Calculated properties

Calculations on BaN3Cl (#11) with G0W0 with the Bethe-Salpeter equation (from r²SCAN) yield a lowest direct exciton energy (G0W0+BSE) of 4.72 eV and a calculated exciton binding energy included in the optical gap of 2.46 eV.
With G0W0 with the Bethe-Salpeter equation (from r²SCAN), we obtain for potassium trichlorocadmate (KCdCl3) (#62) a lowest direct exciton energy (G0W0+BSE) of 5.75 eV and a calculated exciton binding energy included in the optical gap of 0.73 eV.
With G0W0 with the Wannier-Mott model (from r²SCAN), we obtain for LiBaP (P-6m2) a lowest direct exciton energy (G0W0+BSE) of 1.49 eV.
With G0W0 with the Bethe-Salpeter equation (from r²SCAN), we obtain for Al3AgS5 (#1) a lowest direct exciton energy (G0W0+BSE) of 4.10 eV and a calculated exciton binding energy included in the optical gap of 0.35 eV.
Calculations on rock-salt strontium monoselenide with G0W0 with the Bethe-Salpeter equation (from r²SCAN) yield a lowest direct exciton energy (G0W0+BSE) of 4.36 eV and a calculated exciton binding energy included in the optical gap of 0.28 eV.
With G0W0 with the Bethe-Salpeter equation (from r²SCAN), we obtain for BaZn2B2O6 (#19) a lowest direct exciton energy (G0W0+BSE) of 5.68 eV and a calculated exciton binding energy included in the optical gap of 0.66 eV.
Calculations on Rb2MoO4 (C2/m) with G0W0 with the Bethe-Salpeter equation (from r²SCAN) yield a lowest direct exciton energy (G0W0+BSE) of 4.70 eV and a calculated exciton binding energy included in the optical gap of 2.92 eV.
Calculations on KRbSe (#216) with G0W0 with the Bethe-Salpeter equation (from r²SCAN) yield a lowest direct exciton energy (G0W0+BSE) of 3.51 eV and a calculated exciton binding energy included in the optical gap of 0.57 eV.